Simulation summary

polar orthorhombic (Pca21) ZrO2 with Sr on 6.25% of the cation sites and W on 6.25% of the cation sites, stress-free, one quasi-random Zr28Sr2W2O64 cell, single domain, axis 1 the long one and 3 along the polarization as counted from fluorite
functional: r2SCAN+rVV10
clamped-ion e33: 0.63 C/m²
e33 (internal-strain contribution): -2.75 C/m²
frozen-ion elastic constant C33: 419 GPa

H/4H-SiC(0001) (1 ML, Si on-top sites), band of the antisymmetric N-C stretch of CH3 bonded to N (mixed with the rock of CH3 bonded to N; 2 modes per cell) at the reacting site after the step Si-H* + Hf(NMe2)4 → Si-Hf(NMe2)3* + HNMe2, 1.0 nm² cell
functional: rev-vdW-DF2
remark: the product may have lower forms
d_avg of the bonds involved in the stretching mode: 1.458 Å

reaction Ni(iPr-amd)2* → Ni(iPr-amd)* + iPr-amd* on Ni/Si-terminated NiSi(111) precovered with 1.3 N(CH3)2 per nm², 1.54 nm² cell, iPr-amd: N,N'-diisopropylacetamidinate
functional: rev-vdW-DF2
remark: this method missed its lab check on clean surfaces' barriers; the layer rearranges into a higher form than its reference, and a lower one may exist; the surface itself rearranges; DFT didn't follow the whole path
transition-state energy relative to the adsorbed reactant: 0.57 eV

theta-Al2O3, Mg(Al)–V(O) complex, charge 0, spin 1/2, on the O site with 3 Al at a mean 1.83 Å and the Al site with 6 O at a mean 1.93 Å, about C1 symmetry, nucleus: O with 3 Al at 1.74 to 1.89 Å, 1.74 Å from the atom with the most spin, the lower in isotropic coupling's size of 2 such
functional: r2SCAN on HSE06 geometries
remark: this charge is never the stable one; in a test radical the isotropic part was over 25% off the all-electron value
isotropic ¹⁷O hyperfine constant A_iso: -32.4 MHz
¹⁷O dipolar hyperfine coupling T (A∥ = a_iso + 2T): -6.44 MHz

B on Ti's site in amorphous Ti42Si8N50, mean over sites
functional: r2SCAN meta-GGA
remark: not checked against measurements; a learned potential made the glass; some hops differ from the host atom's; only 2 sites gave a value; sites were chosen for an easy hop of the host's atom
binding energy of the solute–V_Ti pair at neighbouring sites (positive = bound): 0.21 eV
Q − Q_self for the vacancy hop, with Ti as the self-diffusing atom (barrier difference less binding): -0.67 eV

Ni3Si (nickel silicide) (#221), Sn(Si) defect
functional: RPBE on r2SCAN geometries
remark: not checked against measurements
solution energy of Sn relative to bulk Sn and bulk Si: 1.46 eV

the reaction SiH2OC(CH3)(CHC(CH3)(O))* → SiHOC(CH3)(CHC(CH3)(O))* + H* on Pt(111)
functional: optB88-vdW//rev-vdW-DF2
remark: not checked against measurements
reaction energy for separately adsorbed reactants and products: -0.97 eV

iodine-doped SnO2 (space group P42/mnm) with 2.08% of the oxygen substituted (1.1×10²¹ dopant atoms/cm³), periodic array of neutral dopants, at the undoped r2SCAN lattice, site symmetry m, no spin-orbit coupling
functional: LAK on r2SCAN geometries
remark: not checked against measurements; another form is close in energy, and other methods may prefer it
number of conduction-band electrons per donor: 1

ZB GaN containing 12.5% lithium and 12.5% tantalum (cation basis), stress-free, one quasi-random Ga36Li6Ta6N48 cell
functional: r2SCAN+rVV10
mean atomic charge of Ga from Bader analysis: 1.64 e
mean atomic charge of Ta from Bader analysis: 2.47 e
mean atomic charge of Li from Bader analysis: 0.88 e
mean atomic charge of N from Bader analysis: -1.65 e

gaseous CoOBr2, name: dibromooxocobalt
functional: G0W0@ωB97X-D3(BJ)//ωB97X-D3(BJ)
remark: not checked against measurements
E_B of occupied level 13 (numbered from the HOMO, degenerate levels grouped): 13.6 eV
E_B of occupied level 14 (numbered from the HOMO, degenerate levels grouped): 13.8 eV
E_B of occupied level 15 (numbered from the HOMO, degenerate levels grouped): 14.7 eV
E_B of occupied level 16 (numbered from the HOMO, degenerate levels grouped): 14.9 eV
E_B of occupied level 17 (numbered from the HOMO, degenerate levels grouped): 15.0 eV
E_B of occupied level 18 (numbered from the HOMO, degenerate levels grouped): 16.0 eV

Si-terminated ZrSi2(021) with subsurface interstitial S, axes c < a < b, 1.6 S atoms/nm², most stable site up to 2.58 Å deep
functional: rev-vdW-DF2
remark: metastable, as a structure with a displaced host atom lies over 1 eV lower
frequency ν of the softest of the three localized S modes with the host held fixed: 158 cm^-1
vibrational wavenumber of S in the frozen host (intermediate mode of three): 308 cm^-1
highest of the three vibrational frequencies of S (host atoms fixed): 473 cm^-1

amorphous Si2N2O whose surface holds 1.7 NH2, 3.4 OH and 3.4 NH per nm², following adsorption of 3.4 HF per nm², 1.18 nm² cell
functional: r2SCAN+rVV10
remark: a rebuilt layer, which a real surface needn't reach; from a provisional projection; one patch of a glass that a learned potential made; the starting surface has a lower form
mean H-N ICOHP for added H bonded to 1 N: -9.00 eV
mean H-N bond order (ICOBI) for added H bonded to 1 N: 0.85

Ta_1 on clean TiC(100)
functional: rev-vdW-DF2
remark: the same calculation in r2SCAN+rVV10 missed its lab check on metal adatoms
E_ads (vs. isolated atom, negative = bound): -5.794 eV

alpha-quartz SiO2 (#154), F(O)–Mg(Si) complex, net spin 1 μB at charge +2 and 0 μB at charge +1
functional: DD-r2SCAN
remark: it has rearranged away from the named sites; such barriers missed their lab check, and real ones can be far lower
classical hole capture barrier at charge +1 from the configuration coordinate diagram: 0.07 eV
Marcus barrier height for hole trapping at the defect with charge +1: 0.05 eV

InGaZnO4 (amorphous), reaction Zn-O + HCl → Zn-Cl + H-O of one molecule with one Zn-O bond, at one 2.05 Å bond picked for a low transition state, with the attacked Zn bonded to 4 O, and the leaving O to 2 Ga and 2 Zn at angles of 99°, 113° and 126° to the bond
functional: r2SCAN+rVV10
remark: a learned potential made the glass; the molecule falls apart with no barrier
theoretical product-state energy gap of the cell at the Gamma point: 1.42 eV

bulk CuCl crystal (F-43m), etch reaction CuCl(s) + Hhfac(g) → Cu(hfac)(g) + HCl(g)
functional: r2SCAN+rVV10
overall reaction energy, normalised to the number of atoms removed: 2.52 eV